DFT results

SevenNet-l3i5 (machine-learned potential) gives S$_5$SbTa in I4mm (remark: without LO-TO splitting) a highest zone-center phonon of 499 cm-1.
PET-MAD-S 1.6+D3(BJ) (machine-learned potential) predicts that BiSbSe3 in Cm (remark: without LO-TO splitting) has a highest zone-center phonon of 199 cm-1.
MACE-MPA-0 (machine-learned potential) predicts that CoIrSi$_2$ in P2$_1$ (remark: without LO-TO splitting) has a highest zone-center phonon of 409 cm-1.
PBEsol gives InGa2N3 in I-4m2 (+1% uniaxial strain along [001]) (remark: without LO-TO splitting) a highest zone-center phonon of 644 cm-1.
SCC-DFTB (tight binding) gives C in Fd$\bar{3}$m (biaxially strained by +1.2% in the (001) plane) (remark: without LO-TO splitting) a highest zone-center phonon of 1361 cm-1. Measurements on unstrained C (diamond, Fd-3m) find a highest zone-centre phonon of 1332 cm⁻¹ (single crystal, T2g, Raman).
PBEsol predicts that SnSi5 in Imm2 (at 0.5 GPa) (remark: without LO-TO splitting) has a highest zone-center phonon of 500 cm-1.
PET-MAD-S 1.6 (machine-learned potential) predicts that C$_5$Si$_4$Sn$_3$ in P3m1 (remark: without LO-TO splitting) has a highest zone-center phonon of 1491 cm-1.
SevenNet-l3i5 (machine-learned potential) gives CHf$_4$N$_3$ in Pmmm (remark: without LO-TO splitting) a highest zone-center phonon of 606 cm-1.